DFT results

At the scalar-relativistic PBE0 level, a single gas-phase pair of neutral Ne and S atoms (lowest electronic state found, relative to the separated-atom limit) (remark: not checked against measurements) shows an interaction energy (0.35 Å apart) of 1054.9 eV, an interaction energy (0.4 Å apart) of 767.2 eV, an interaction energy (0.45 Å apart) of 580.7 eV, an interaction energy (0.5 Å apart) of 452.5 eV, an interaction energy (0.6 Å apart) of 263.8 eV and an interaction energy (0.7 Å apart) of 149.8 eV. According to scalar-relativistic Hartree-Fock, a single gas-phase pair of neutral Ta and Bi atoms (lowest electronic state found, relative to the separated-atom limit) (remark: not checked against measurements) has an interaction energy (1 Å apart) of 359.0 eV and an interaction energy (1.1 Å apart) of 233.9 eV. At the scalar-relativistic Hartree-Fock level, a single gas-phase pair of neutral Cu and La atoms (lowest electronic state found, relative to the separated-atom limit) (remark: not checked against measurements) shows an interaction energy (1.3 Å apart) of 41.94 eV, an interaction energy (1.4 Å apart) of 27.69 eV, an interaction energy (1.5 Å apart) of 18.46 eV, an interaction energy (1.6 Å apart) of 12.47 eV, an interaction energy (1.8 Å apart) of 6.037 eV and an interaction energy (2 Å apart) of 3.196 eV. At the scalar-relativistic Hartree-Fock level, a single gas-phase pair of neutral Ge and Cd atoms (lowest electronic state found, relative to the separated-atom limit) (remark: not checked against measurements) shows an interaction energy (0.8 Å apart) of 448.2 eV, an interaction energy (0.9 Å apart) of 285.6 eV, an interaction energy (1 Å apart) of 178.5 eV, an interaction energy (1.1 Å apart) of 111.6 eV, an interaction energy (1.2 Å apart) of 70.89 eV and an interaction energy (1.3 Å apart) of 45.80 eV. At the scalar-relativistic ωB97M-V level, a single gas-phase pair of neutral Si and Sr atoms (lowest electronic state found, relative to the separated-atom limit) (remark: not checked against measurements) shows an interaction energy (1.1 Å apart) of 77.90 eV, an interaction energy (1.2 Å apart) of 52.16 eV, an interaction energy (1.3 Å apart) of 34.86 eV, an interaction energy (1.4 Å apart) of 23.37 eV, an interaction energy (1.5 Å apart) of 15.78 eV and an interaction energy (1.6 Å apart) of 10.75 eV. According to scalar-relativistic LDA, an isolated pair of neutral H and Ca atoms (lowest electronic state found, relative to the separate atoms) (remark: not checked against measurements) has an interaction energy (0.6 Å apart) of 41.80 eV, an interaction energy (0.7 Å apart) of 25.97 eV, an interaction energy (0.8 Å apart) of 16.66 eV, an interaction energy (0.9 Å apart) of 10.79 eV, an interaction energy (1 Å apart) of 6.880 eV and an interaction energy (1.1 Å apart) of 4.126 eV. At the scalar-relativistic ωB97M-V level, a single gas-phase pair of neutral Si and K atoms (lowest electronic state found, relative to the separated-atom limit) (remark: not checked against measurements) shows an interaction energy (1.6 Å apart) of 8.030 eV, an interaction energy (1.8 Å apart) of 4.056 eV, an interaction energy (2 Å apart) of 1.962 eV, an interaction energy (2.2 Å apart) of 0.588 eV, an interaction energy (2.4 Å apart) of -0.520 eV and an interaction energy (2.6 Å apart) of -1.129 eV. At the scalar-relativistic ωB97M-V level, a single gas-phase pair of neutral Li and Tl atoms (lowest electronic state found, relative to the separated-atom limit) (remark: not checked against measurements) shows an interaction energy (0.4 Å apart) of 780.7 eV, an interaction energy (0.45 Å apart) of 564.1 eV, an interaction energy (0.5 Å apart) of 417.5 eV and an interaction energy (0.6 Å apart) of 243.5 eV. According to scalar-relativistic ωB97M-V, a single gas-phase pair of neutral O and Hf atoms (lowest electronic state found, relative to the separated-atom limit) (remark: not checked against measurements) has an interaction energy (0.2 Å apart) of 9077.1 eV, an interaction energy (0.25 Å apart) of 5536.9 eV, an interaction energy (0.3 Å apart) of 3593.9 eV, an interaction energy (0.35 Å apart) of 2401.0 eV, an interaction energy (0.4 Å apart) of 1648.2 eV and an interaction energy (0.45 Å apart) of 1165.4 eV. According to scalar-relativistic Hartree-Fock, a single gas-phase pair of neutral Sc and Se atoms (lowest electronic state found, relative to the separated-atom limit) (remark: not checked against measurements) has an interaction energy (0.6 Å apart) of 708.7 eV, an interaction energy (0.7 Å apart) of 436.0 eV, an interaction energy (0.8 Å apart) of 283.0 eV, an interaction energy (0.9 Å apart) of 186.5 eV, an interaction energy (1 Å apart) of 122.0 eV and an interaction energy (1.1 Å apart) of 80.48 eV. At the scalar-relativistic ωB97M-V level, a single gas-phase pair of neutral Mo and Au atoms (lowest electronic state found, relative to the separated-atom limit) (remark: not checked against measurements) shows an interaction energy (0.35 Å apart) of 11052.3 eV, an interaction energy (0.4 Å apart) of 7594.8 eV, an interaction energy (0.45 Å apart) of 5291.6 eV, an interaction energy (0.5 Å apart) of 3761.6 eV, an interaction energy (0.6 Å apart) of 2051.4 eV and an interaction energy (0.7 Å apart) of 1191.1 eV. According to scalar-relativistic r2SCAN, a single gas-phase pair of neutral K and Os atoms (lowest electronic state found, relative to the separated-atom limit) (remark: not checked against measurements; lacks spin-orbit coupling, which matters here) has an interaction energy (1.6 Å apart) of 8.915 eV, an interaction energy (1.8 Å apart) of 3.333 eV, an interaction energy (2 Å apart) of 1.157 eV, an interaction energy (2.2 Å apart) of -0.190 eV and an interaction energy (2.4 Å apart) of -0.959 eV. According to scalar-relativistic MP2, a single gas-phase pair of neutral Cu and W atoms (lowest electronic state found, relative to the separated-atom limit) (remark: not checked against measurements; lacks spin-orbit coupling, which matters here; less sure, as one determinant describes the pair poorly) has an interaction energy (1 Å apart) of 144.8 eV and an interaction energy (1.8 Å apart) of 1.903 eV. At the scalar-relativistic Hartree-Fock level, a single gas-phase pair of neutral As and Br atoms (lowest electronic state found, relative to the separated-atom limit) (remark: not checked against measurements) shows an interaction energy (0.25 Å apart) of 11679.3 eV, an interaction energy (0.3 Å apart) of 7529.7 eV, an interaction energy (0.35 Å apart) of 5031.2 eV, an interaction energy (0.4 Å apart) of 3528.1 eV, an interaction energy (0.45 Å apart) of 2517.5 eV and an interaction energy (0.5 Å apart) of 1838.1 eV. According to scalar-relativistic ωB97M-V, a homonuclear pair of neutral zinc atoms in isolation (lowest electronic state found, relative to the separated-atom limit) (remark: not checked against measurements) has an interaction energy (1.2 Å apart) of 40.46 eV, an interaction energy (1.3 Å apart) of 26.38 eV, an interaction energy (1.4 Å apart) of 17.51 eV, an interaction energy (1.5 Å apart) of 11.74 eV, an interaction energy (1.6 Å apart) of 7.970 eV and an interaction energy (1.8 Å apart) of 3.776 eV. According to scalar-relativistic LDA, a single gas-phase pair of neutral Fe and Pb atoms (lowest electronic state found, relative to the separated-atom limit) (remark: not checked against measurements) has an interaction energy (0.8 Å apart) of 469.3 eV and an interaction energy (0.9 Å apart) of 290.1 eV.